First-principles data

HfAsTe (Immm) was studied in r²SCAN+rVV10, where its shear modulus equals 68 GPa and its Young's modulus equals 165 GPa.

Within r²SCAN+rVV10, CdAg₂SiTe₃S (Cm) is found to have a volume of 28 Å³ per atom.

Zn₇MgO₈ (P3m1) was studied in r²SCAN+rVV10, where its density equals 5.39 g/cm³, its energy above competing phases equals 15 meV/atom and its cohesive energy equals 4.07 eV/atom.

Sr-hardystonite (distrontium zinc disilicate) was studied in r²SCAN0, where its calculated band gap equals 6.9 eV.